DFT results

r2SCAN predicts that FeNi4N in Cmmm has a B$_{0}$ of 199 GPa.

r2SCAN+rVV10 gives OsSeS in P2$_{1}$3 a calculated band gap E$_{g}$ of 0.00 eV.